Computed values

DFT-PBEsol gives NbTaNa2S6 [#146] a hole mass (harmonic mean over directions) of 0.807 m_e.
DFT (LDA) predicts that Al2AsPO8 [#82] (remark: doubtful) has a hole mass (harmonic mean over directions) of 8.408 m_e.
PBE+D3(BJ) predicts that Cs2SnCl6 [I4/mmm] (remark: doubtful) has a hole mass (harmonic mean over directions) of 1.710 m_e.
PBE+D3(BJ) predicts that a sheet of BiSb5Te9 [Cm] (2 layers) has a hole mass (harmonic mean over directions) of 0.184 m_e.
DFT-PBEsol gives KRb2AsCl6 [#225] a hole mass (harmonic mean over directions) of 1.475 m_e.
DFT (LDA) predicts that an ultrathin sheet of In2TeSe [#8] (thickness 1 layer) has a hole mass (harmonic mean over directions) of 3.829 m_e.
DFT (LDA) gives WMoS4 [Cm] a hole mass (harmonic mean over directions) of 0.634 m_e.
DFT-r2SCAN gives NaCl-type CsF a hole mass (harmonic mean over directions) of 1.974 m_e.